Computed values

We ran PBE on TiNb2MoN4 [No. 10] and found that its density of states within about 0.2 eV of the Fermi level is 0.277 states/eV per atom. We ran PBE on Mg3PtSe2Te2 [No. 47] and found that its density of states within about 0.2 eV of the Fermi level is 0.339 states/eV per atom. We ran WC on Fe3Sn [No. 194] (ferromagnetic configuration) and found that its density of states within about 0.2 eV of the Fermi level is 0.640 states/eV per atom, its spin polarisation near the Fermi level is -7.63 % and its largest spin moment on one atom is 2.170 μB. Experimentally, Fe3Sn (D0_19, P63/mmc) has an ordered moment of 2.27 μB (for Fe, 77 K). We ran r2SCAN on zinc-blende InBi (biaxially strained by -2.4% in the (110) plane) (remark: doubtful) and found that its density of states within about 0.2 eV of the Fermi level is 0.066 states/eV per atom. We ran vdW-DF-C09 on TaMoN2 [No. 156] and found that its density of states within about 0.2 eV of the Fermi level is 0.595 states/eV per atom. We ran PBEsol on ordered Cd0.5Zn0.5Se0.5Te0.5 [No. 160] and found that its density of states within about 0.2 eV of the Fermi level is 0.317 states/eV per atom and its mean Fermi velocity is 5.478 10⁵ m/s. We ran optB86b-vdW on InAlNSb [No. 8] and found that its density of states within about 0.2 eV of the Fermi level is 0.256 states/eV per atom. We ran r2SCAN+rVV10 on CoPt3GeSi3 [No. 6] and found that its density of states within about 0.2 eV of the Fermi level is 0.265 states/eV per atom. When AuCu2Sn [No. 59] ([001]–[010] shear strain: +1.12%) is calculated with r2SCAN, the density of states within about 0.2 eV of the Fermi level is 0.249 states/eV per atom, the energy relative to the unstrained cell is 0.098 meV/atom and the shear stress is 0.203 GPa. We ran PBE+D3(BJ) on a two-dimensional crystal of WMo2SnTe8 (+0.75% in-plane uniaxial strain perpendicular to the shortest lattice vector) and found that its density of states within about 0.2 eV of the Fermi level is 0.471 states/eV per atom, its energy relative to the unstrained cell is 0.330 meV/atom and its uniaxial stress, positive in tension is 0.909 N/m. We ran LDA on Hg3GaN [No. 221] and found that its density of states within about 0.2 eV of the Fermi level is 0.503 states/eV per atom. When Ba2TiRuO6 [No. 123] (-3% biaxial strain in (001), no Poisson relaxation) is calculated with r2SCAN, the density of states within about 0.2 eV of the Fermi level is 0.162 states/eV per atom, the spin polarisation near the Fermi level is -16.41 % and the largest spin moment on one atom is 1.279 μB.